First-principles data

When Ca₂Sc₂Sb₂O (I4/mmm) is calculated with r2SCAN, the calculated bandgap is 0.00 eV.
When Mg₅Au₆Al (Immm) is calculated with r2SCAN, the calculated bandgap is 0.00 eV.
We ran r2SCAN on RbK₂LiH₄ (Cmcm) and found that its calculated bandgap is 3.77 eV.
When K3Ba2NpO6 (C2/m) is calculated with HSE06, the calculated bandgap is 3.09 eV.
We ran HSE06 on Ba₂LaThO₆ (P2₁/c) and found that its calculated bandgap is 0.00 eV.
We ran r2SCAN on ScIrGa₄ (Cmcm) and found that its calculated bandgap is 0.00 eV.
When Ba2Ti3Ir4O18 (P21/c) is calculated with HSE06, the calculated bandgap is 1.50 eV.
We ran r2SCAN on Ac6PuO12 (R-3) and found that its calculated bandgap is 0.98 eV.
We ran HSE06 on ZnFe2(PO4)2 (C2/c) and found that its calculated bandgap is 3.26 eV.
When Y₂RuGa₆ (P3̄m1) is calculated with r2SCAN, the calculated bandgap is 0.00 eV.
We ran HSE06 on CaAuSb (R3m) and found that its calculated bandgap is 0.00 eV.
When Hf₂NbFe₈Al (R3m) is calculated with r2SCAN, the calculated bandgap is 0.00 eV.
We ran HSE06 on Al2AsS4 (P4/nnc) and found that its calculated bandgap is 3.00 eV.
We ran HSE06 on Rb₂NaUBr₆ (P2₁/c) and found that its calculated bandgap is 3.11 eV.
We ran HSE06 on RbKNpF₆ (P3̄1c) and found that its calculated bandgap is 4.19 eV.
When Cs₂Y₂NpSe₆ (C2/m) is calculated with HSE06, the calculated bandgap is 2.48 eV.
We ran HSE06 on CsKEu₂I₆ (Amm2) and found that its calculated bandgap is 3.31 eV.
We ran HSE06 on MgH₄C₄O₆ (C2/c) and found that its calculated bandgap is 6.04 eV.
We ran HSE06 on Sr₂PtBiN (P4/mmm) and found that its calculated bandgap is 0.00 eV.
When C₇H₁₄NNaO₉P₂ (P1̄) is calculated with HSE06, the calculated bandgap is 4.54 eV.
When Mn₇(PO₄)₆ (P1̄) is calculated with HSE06, the calculated bandgap is 1.79 eV.
We ran HSE06 on CaMn₂(P₂O₇)₂ (P1) and found that its calculated bandgap is 3.20 eV.
We ran HSE06 on AcMg₂TaN₄ (Pmn2₁) and found that its calculated bandgap is 2.96 eV.
When RbMgZnCl₅ (C2/c) is calculated with HSE06, the calculated bandgap is 5.97 eV.
We ran HSE06 on FrBi₂Cl₇ (Cmmm) and found that its calculated bandgap is 2.57 eV.
When Ba2PdPt3As4 (P-4m2) is calculated with HSE06, the calculated bandgap is 0.00 eV.
When MgHg3Se4 (I-42m) is calculated with HSE06, the calculated bandgap is 0.78 eV.
We ran r2SCAN+rVV10 on Ca(SH)2 (P-3m1) and found that its calculated bandgap is 3.73 eV.
When SrCaAs2 (P-62m) is calculated with r2SCAN+rVV10, the calculated bandgap is 0.00 eV.
When C₈H₁₆CuN₂O₅ (Pmmn) is calculated with HSE06, the calculated bandgap is 3.50 eV.
We ran r2SCAN on ordered ScSe₀.₈S₀.₂ (Immm) and found that its calculated bandgap is 0.00 eV.
We ran r2SCAN+U on Mn₂FeTi₃(PO₄)₆ (R3) and found that its calculated bandgap is 0.59 eV.